ordered Zn0.5Hg0.5S [P-4m2]; SevenNet-0 (machine-learned potential); shear modulus (Hill average): 19.53 GPa; Young's modulus (Hill average): 52.47 GPa; elastic constant C11: 85.22 GPa; elastic constant C12: 30.14 GPa; elastic constant C13: 48.71 GPa; elastic constant C33: 78.25 GPa